DFT-HSE06 run on SnTi3O7 (space group P21/m, no. 11), Ge dopant on a Sn site, on 1 of 4 sublattice sites finished: unit-cell edge length a = 6.554 angstrom, lattice constant b = 3.758 angstrom, cell parameter along the c axis = 10.74 angstrom, ⟨d_NN⟩ (dopant site, 5-fold coordination) = 2.335 angstrom, relative change in volume per atom = -0.222 %